DFT results

[DFT-r2SCAN] C DB with three Si nearest neighbours near the interface of SiO2/4H-SiC, polar faces, 0.8 Å into the 4H-SiC from interface 2, the C face, (000-1), of 4H-SiC against SiO2, total charge -1, reaction: C-H + H in a bond of the channel → bare C + H2 (remark: one path at one site in one model; the same calculation in HSE06 missed its lab check): energy of the initial state relative to the neutral dangling bond alone, H2 in the gas and an electron at the conduction edge of 4H-SiC = -0.71 eV, energy of the transition state relative to the neutral dangling bond alone, H2 in the gas and an electron at the conduction edge of 4H-SiC = 0.32 eV, energy of the final state relative to the neutral dangling bond alone, H2 in the gas and an electron at the conduction edge of 4H-SiC = -0.54 eV